Calculated properties

According to DD-r2SCAN, Hg replacing Hf (HgHf) in monoclinic hafnium oxide (total magnetic moment 0 μB for q = +2 and 1 μB for q = +1) (remark: the host also self-traps holes; such values missed their lab check) has a vertical emission energy if radiative (hole capture at charge +1) of 0.15 eV and a vertical photoionization energy (hole release from charge +2) of 2.49 eV.